{"compound": "KLiTaNbO6", "space_group": "F-43m, no. 216", "method": "SevenNet-l3i5 (machine-learned potential)", "remark": "doubtful: the cell and its end members may not have kept one structure", "enthalpy of mixing ΔH_mix from the Fm-3m end members K2TaNbO6 and Li2TaNbO6 [meV/atom]": 4.552}